* InN (indium nitride) in #186, 30° Shockley partial dislocation on the basal plane, Burgers vector 1/3⟨1-100⟩, line along ⟨11-20⟩, glide plane (0001), core structure: glide set, unreconstructed, dipole array with cores 17 Å apart: HSE06 on r2SCAN geometries (remark: not checked against measurements; the cell has little or no gap, so it may not be converged) line energy (core, elastic and stacking fault parts, mean of the In and N cores) 0.596 eV/Å
* amorphous InGaZnO4 generated with a cooling rate of 270 K/ps, O atom (bonded to 1 In and 2 Ga; 3.25 Å from the defect) at an O vacancy (charge +2; the missing O was bonded to 1 Ga and 2 Zn; nearest metals Zn at 2.2 Å, Zn at 2.4 Å, Ga at 2.5 Å, Ga at 2.7 Å and Ga at 2.7 Å): r²SCAN (remark: not checked against measurements; a learned potential made the glass; includes a lasting rearrangement of the glass; without the cell's charged background, about 0.2 eV higher per unit of positive charge; with the core hole its sign may differ) initial-state O 1s binding-energy shift (relative to its element's mean in the defect-free film) -0.17 eV, initial-state O 1s binding-energy shift (relative to the same atom without the defect) 0.08 eV
* second intermediate in the aqueous cleavage of the Si-O bond of SiH3-OH by HF, 3 further explicit waters, etchant at 1 mol/L, associative path; at this point: adduct: B3LYP-D4/C-PCM Si-O distance (bond to the leaving group) 2.362 Å, Si-F distance (new bond) 1.671 Å, angle between the new bond and the bond to the leaving group 178 degrees
* MgAl2O4 spinel, H in an interstitial position: r²SCAN distance from the H atom to its nearest neighbour, O (charge +1) 0.99 Å
* Hf adatom on the Hf/Si-terminated (001) surface of C49 HfSi2, ideal cut: GGA-PBEsol (remark: not checked against measurements; its lowest form is Hf on Si's site plus Si adatom; uses lower magnetic states in which it wasn't relaxed; this ideal face wouldn't be stable in equilibrium) effective formation energy (against the bulk, stoichiometric crystal at 300 °C) 2.18 eV
* am-In2O3, In atom (bonded to 5 O; 2.86 Å from the defect) at an O vacancy (charge +2; the missing O was bonded to 4 In; nearest metals In at 2.1 Å, In at 2.2 Å, In at 2.9 Å, In at 3.0 Å and In at 3.9 Å): r²SCAN (remark: not checked against measurements; a learned potential made the glass; without the cell's charged background, about 0.2 eV higher per unit of positive charge; with the core hole its sign may differ) initial-state In 1s binding-energy shift (relative to its element's mean in the defect-free film) 0.29 eV, initial-state In 1s binding-energy shift (relative to the same atom without the defect) 0.19 eV
* 180-degree domain wall lying in (010) in ferroelectric Pca21 ZrO2, with the tetragonal pattern reversed and the polar layers in register, which is locally Pbca, at +2% biaxial strain across the polar axis: HSE06 on r2SCAN+rVV10 geometries (remark: not checked against measurements) calculated band gap (of a single domain, on the supercell's k-mesh) 5.5 eV, calculated band gap (with the walls, on the supercell's k-mesh) 5.4 eV, valence band edge relative to a single domain's -0.01 eV, conduction band edge relative to a single domain's -0.17 eV
* 3-layer stack of MoSi2N4 in AbBcBbA CaAbAaC AbBcBbA stacking, sites lettered from the bottom, anions in capitals: optB86b-vdW (remark: not checked against measurements) mean electrostatic potential at layer 2's atoms minus layer 1's (from the bottom) -130.2 mV, mean electrostatic potential at layer 3's atoms minus layer 2's (from the bottom) 130.2 mV
* 4H-SiC, H–As complex (H(i)–As(Si)), 4H polytype, charge +1, spin 1/2, on the quasi-cubic site of Si, about Cs symmetry, nucleus: Si with 4 C at 1.87 Å and 1 H at 1.94 Å, 3.26 Å from the atom with the most spin: DD-PBE0 on HSE06 geometries (remark: this charge is never the stable one) net spin on the atom (in its Voronoi cell) 0.022 electrons
* the reaction CCHC(C)CHO* + O* → CCHC(C)CO* + OH* on Ru(10-11): harmonic transition-state theory on RPBE//rev-vdW-DF2 log10 of the forward rate constant in s⁻¹ (200 °C, per site at unit coverages) -4.6, log10 of the forward rate constant in s⁻¹ (300 °C, per site at unit coverages) -1.6, log10 of the forward rate constant in s⁻¹ (400 °C, per site at unit coverages) 0.6, log10 of the backward rate constant in s⁻¹ (300 °C, per site at unit coverages) 3.0
* aqueous cleavage of the In-O bond of In(OH)2(H2O)-OGa(OH)2(H2O) (a cluster model of an oxide of In, Ga, Zn or Sn, such as IGZO or ITO) by HF with H3O⁺, 3 further explicit waters, etchant at 1 mol/L, its parts already together, a path on which the metal first binds the new group: ωB97M-V/C-PCM//B3LYP-D4 (remark: this method missed its lab check; the change with temperature is unreliable; the metal has fewer neighbors than in many solids, so may react far more easily than its film; the metal may hold too few waters; ωB97M-V's barriers on metals are below measured ones; forms with a further bridge, which can be much lower, were left out) log10 of the Eyring rate per bond in s⁻¹ (80 °C, 1 mol/L of preassociated etchant) 3.2
* BSG dielectric containing four boron atoms per 15 silicon atoms (represented by Si30B8O72), reaction Si-O + HF → Si-F + H-O of one molecule with one Si-O bond, mean over 3 typical bonds: r2SCAN+rVV10 (remark: barely checked against measurements; the glass is a bond-switching model; probably about 0.2 eV too low, to judge by coupled cluster on molecules) transition-state energy (relative to the free gas and the empty glass) 0.93 eV, activation barrier (from the molecule's lowest state beside the bond) 1.36 eV
* single Zn atom on freestanding 1H-TaS2 monolayer with one S vacancy in the top S layer, where it lands from below: rev-vdW-DF2 Bader charge of Zn 0.28 e, Hirshfeld moment of Zn 0.00 μB, net spin moment 0 μB, shortest Zn-S distance 2.83 Å
* two-atom system of uncharged F and Os in free space, lowest electronic state found, relative to the separate atoms: scalar-relativistic PBE0 (remark: not checked against measurements) interaction energy (0.5 Å apart) 1000.9 eV, interaction energy (0.6 Å apart) 539.8 eV, interaction energy (0.7 Å apart) 297.2 eV
* gas-phase ion-pair formation e⁻ + i-C3F7OCH3 → i-C3F7⁻ + OCH3⁺ (rearranged) + e⁻, parent molecule: heptafluoroisopropyl methyl ether: ωB97M-V//ωB97X-D3(BJ) (remark: not checked against measurements) thermochemical threshold energy at 0 K 8.49 eV
* Al(C2H5)2Cl* → Al(C2H5)2* + Cl* on the Al-terminated Al3Ta(110) surface: optB88-vdW//rev-vdW-DF2 (remark: the same calculation in rev-vdW-DF2 missed its lab check) activation barrier from the adsorbed reactant 0.51 eV, energy of the transition state relative to the gas-phase reactant -1.18 eV
* amorphous HfO2 with 6.7×10¹⁴ OH/cm², full inhibitor layer of acetylacetone (enol) (bound by Hacac + OH* → C5H7O2* + H2O), 1.19 nm² cell, 3.3 molecules per nm²: r2SCAN+rVV10 (remark: this method missed its lab check on layers' densities and losses; one patch of a glass that a learned potential made) mean reaction energy per molecule -0.58 eV, reaction energy of putting back the most weakly held molecule -0.37 eV
* a 5-atom Bi cluster on W(110), lowest form found, unreacted with the surface: r2SCAN+rVV10 (remark: this method missed its lab check) binding energy per atom against isolated adatoms (positive if bound) -0.08 eV, binding energy per atom against free atoms (positive if bound) 4.36 eV, energy to split into adsorbed clusters of 3 and 2 atoms 0.01 eV
* the reaction SiI2OCH(CH2N(CH3)2)(CH3)* → SiIOCH(CH2N(CH3)2)(CH3)* + I* on Ni-terminated δ-Ni2Si(100) (axes b < a < c): rev-vdW-DF2 Si-I distance in the transition state (breaking bond) 3.33 Å, magnitude of the transition state's imaginary frequency (rigid slab) 32 cm-1, net Bader charge on the adsorbate in the transition state 0.09 e, zero-point correction to the forward barrier -0.01 eV
* amorphous oxide of In and Zn in the atomic ratio 1:5, O atom (neighbours Zn at 2.01 Å (which has 4 O), Zn at 2.02 Å (4 O), In at 2.06 Å (4 O), Zn at 2.07 Å (4 O); 2.97 Å from the defect) at an O vacancy (charge +1; the missing O was bonded to 2 In and 2 Zn; nearest metals Zn at 2.0 Å, In at 2.3 Å, Zn at 2.5 Å, In at 2.9 Å and Zn at 3.3 Å): r²SCAN (remark: not checked against measurements; a learned potential made the glass; it may ionize in a larger cell; this form is never the stable one in HSE06) isotropic ¹⁷O hyperfine coupling -76.0 MHz, principal ¹⁷O hyperfine value (smallest in size) -66.0 MHz, principal ¹⁷O hyperfine value (middle in size) -66.0 MHz, principal ¹⁷O hyperfine value (largest in size) -97.0 MHz
* CH2C(O)CCO(a) → CHC(O)CCO(a) + H(a) on the Ir(211) facet: harmonic transition-state theory on r2SCAN+rVV10//rev-vdW-DF2 (remark: the same calculation in rev-vdW-DF2 missed its lab check on barriers) log10 of the forward rate constant in s⁻¹ (200 °C) 7.8, log10 of the forward rate constant in s⁻¹ (300 °C) 8.9, log10 of the forward rate constant in s⁻¹ (400 °C) 9.6, log10 of the backward rate constant in s⁻¹ (300 °C, per site at unit coverages) 5.1
* the aqueous cleavage of the Si-N bond of Si(NH2)3-NHSi(OH)3 (a cluster model of silicon nitride) by F⁻, 3 further explicit waters, etchant at 1 mol/L, associative path: r2SCAN-D4/SMD//B3LYP-D4 (remark: this method missed its lab check; in ωB97M-V/SMD it lies below a neighboring minimum, so is no barrier from that side) Gibbs energy of the second transition state relative to the separated reactants (H transfer, 25 °C) 24.7 kJ/mol, Gibbs energy of the fourth transition state relative to the separated reactants (H transfer, 25 °C) 16.0 kJ/mol
* zinc-blende GeSi in F-43m, P on Si's site, ordered model, charge +1, no free-carrier scattering: HSE06 (partly with r2SCAN force constants) + T-matrix and Boltzmann transport (remark: the same calculation in r2SCAN missed its lab check on dopants that give free carriers; the real, disordered material conducts heat much less well) threshold defect concentration (lowering the lattice thermal conductivity at 300 K by 10%) 1.1e+20 cm⁻³
* precursor complex for the gas-phase SiH3N(CH3)2 + SiF2 → CH3N(CH3)SiH2SiHF2 insertion, singlet: PBE0-D3(BJ)//ωB97X-D3(BJ) (remark: not checked against measurements) enthalpy at 298 K relative to the separated reactants -73.9 kJ/mol